Task: estimate the r²SCAN result for ordered Ga0.25Al0.75As (space group #156) (remark: without LO-TO splitting).
Answer: highest zone-center phonon 383 cm⁻¹

Q: What does r²SCAN give for PtNiGeSi (space group #25) (pressure: 7.5 GPa) (remark: without LO-TO splitting)?
A: The highest zone-center phonon is 416 cm⁻¹.

Q: What does GGA-PBEsol give for Ca2Al2S5 (space group #46) (remark: without LO-TO splitting)?
A: The highest zone-center phonon is 452 cm⁻¹.

Task: estimate the r²SCAN result for InGa2PSb2 (space group #8) (remark: without LO-TO splitting).
Answer: highest zone-center phonon 341 cm⁻¹